Simulation summary

Ge5S4Se6 (C2/m, monoclinic) by DFT-LDA -> calculated electronic band gap 0.00 eV
W2ZrS5Te (Cm) by HSE06+D3 -> calculated electronic band gap 0.75 eV